purple plague (gold dialuminide) (No. 225), -2% (111) biaxial strain by MACE-MPA-0 (machine-learned potential) => E<sub>strain</sub> 9.642 meV per atom, mean in-plane stress σ<sub>∥</sub> (positive = tensile) -4.214 GPa